{"compound": "Cu4Cd2SnSiS2Se6", "space_group": "Cm", "method": "HSE06", "remark": "doubtful: it includes the strain energy of another functional's geometry", "mixing enthalpy with respect to Cm Cu2CdSnSSe3 and Cm Cu2CdSiSSe3 [meV/atom]": 7.332}